[PBEsol+D3] InPS3Se in P1: average electron effective mass = 0.34 m0
[HSE06] AlGa4BN6 in R3, -2% uniaxial strain parallel to [0001]: calculated lowest direct band-gap energy E_dir = 4.199 eV
[r2SCAN+SOC] InAgAu2Sb in P3m1: formation energy per atom = -0.05 eV atom⁻¹
[B1WC] beryllium hydride in I-42d: calculated bandgap = 5.21 eV
[r2SCAN+D4] Ga5P2AsSb2 in R3m: calculated bandgap = 0.00 eV
[HSE06] HfZr2C3 in P3m1, -1.6% biaxial strain in the (0001) plane: calculated lowest direct band-gap energy E_dir = 0.864 eV, E_strain = 6.813 meV atom⁻¹, mean in-plane normal stress in the tension-positive convention = -4.303 GPa
[WC] FeBa2H6 in Fm-3m: C44 = 17.79 GPa, Poisson's ratio (Voigt–Reuss–Hill average) = 0.297, polycrystalline longitudinal elastic wave velocity vl = 4.037 km/s, transverse sound velocity vt of the polycrystalline aggregate = 2.169 km/s, θD from the mean sound velocity = 305.9 K
[r2SCAN] TiBaP2S8 in P-3: average electron effective mass = 1.82 m0
[PBEsol] MgK2GeS4 in I-42m: cell volume per atom = 23.2 Å³/atom
[PBEsol] In2Zn in I4/mcm: lowest optical phonon frequency at Γ (imaginary shown as negative) = 53.40 cm⁻¹
[DSH] Hf2N2Se in P63/mmc, biaxial ε∥ = +0.75%, (0001) plane: calculated lowest direct band-gap energy E_dir = 2.852 eV
[r2SCAN] Ga2AlGe in P4/mmm: cell volume per atom = 17.6 Å³/atom
[LDA] Hf2PbSrS6 in Imm2 (remark: doubtful: it includes the strain energy of another functional's geometry): formation energy per atom = -1.57 eV atom⁻¹
[PET-MAD-S 1.6 (machine-learned potential)] K2RbH3 in Immm (remark: without LO-TO splitting): highest phonon wavenumber at q = 0 (without LO–TO splitting) = 872 cm⁻¹
[PBEsol] CuTi2 in Fmmm: density of states N(E) averaged over approximately EF ± 0.4 eV = 0.767 states/eV per atom, highest Gamma-point phonon wavenumber of the calculated cell = 293.5 cm⁻¹
[PET-OMAD-S+D3(BJ) (machine-learned potential)] Zn4CdS2Te3 in Cm: incompressibility = 60 GPa